DFT results

| Formula | Space group | System | Theory | Remark | Result |
|---|---|---|---|---|---|
| TiSb₂(101) surface | I4/mcm | t_film = 6.5 Å | DFT (PBEsol) | - | D(E) averaged from about 0.2 eV below to about 0.2 eV above E_F 0.679 states/eV per atom |
| YCuAs2 | P4/nmm | (100) surface, 7.7 Å film | DFT (PBEsol) | - | D(E) averaged from about 0.2 eV below to about 0.2 eV above E_F 0.342 states/eV per atom |
| orthorhombic NiGe | Pnma | (001) surface, 5.7 Å film | DFT (PBEsol) | - | D(E) averaged from about 0.2 eV below to about 0.2 eV above E_F 0.519 states/eV per atom |
| Zr₃WRu₂Si₃(010) surface | Amm2 | t_film = 11.8 Å | DFT (PBE) | - | D(E) averaged from about 0.2 eV below to about 0.2 eV above E_F 0.620 states/eV per atom |
| WTe2 | Pmn21 | sheet, 1 layer | rev-vdW-DF2 | - | D(E) averaged from about 0.2 eV below to about 0.2 eV above E_F 0.166 states/eV per atom |
| ScCd₃(0001) surface | P6₃/mmc | t_film = 9.6 Å | r2SCAN meta-GGA | doubtful | D(E) averaged from about 0.2 eV below to about 0.2 eV above E_F 0.606 states/eV per atom |
| MoAl₅(10-10) surface | P6₃22 | t_film = 8.5 Å | DFT (PBEsol) | - | D(E) averaged from about 0.2 eV below to about 0.2 eV above E_F 0.512 states/eV per atom |
| AgIn(100) surface | C2/m | t_film = 9.6 Å | DFT (PBE) | doubtful | D(E) averaged from about 0.2 eV below to about 0.2 eV above E_F 0.374 states/eV per atom |
| anti-CdI2-type Ta₂C | - | - | DFT (PBE) | - | D(E) averaged from about 0.2 eV below to about 0.2 eV above E_F 0.234 states/eV per atom |
| NbMoSe₄ | Pmma | two-dimensional crystal, 2-layer-thick film | DFT-LDA | - | D(E) averaged from about 0.2 eV below to about 0.2 eV above E_F 0.672 states/eV per atom |
| ScAg | - | (110) surface slab, roughly 10 angstroms thick | rev-vdW-DF2 | - | D(E) averaged from about 0.2 eV below to about 0.2 eV above E_F 1.105 states/eV per atom |
| CuBiOTe(100) surface | P4/nmm | t_film = 6.0 Å | DFT (PBEsol) | doubtful | D(E) averaged from about 0.2 eV below to about 0.2 eV above E_F 0.153 states/eV per atom |
| HfVSi | P4/nmm | - | DFT (PBEsol) | - | D(E) averaged from about 0.2 eV below to about 0.2 eV above E_F 0.454 states/eV per atom |
| EuCo₂Si₂(101) surface | I4/mmm | t_film = 7.3 Å | DFT (PBE) | doubtful | D(E) averaged from about 0.2 eV below to about 0.2 eV above E_F 1.307 states/eV per atom; degree of spin polarisation around E_F 46.48 % |
| HfCoNiSi₂(100) surface | I-4m2 | t_film = 7.5 Å | DFT-LDA | - | D(E) averaged from about 0.2 eV below to about 0.2 eV above E_F 0.783 states/eV per atom |
| MoN(10-10) surface | P6₃/mmc | t_film = 9.8 Å | DFT (PBEsol) | - | D(E) averaged from about 0.2 eV below to about 0.2 eV above E_F 0.482 states/eV per atom |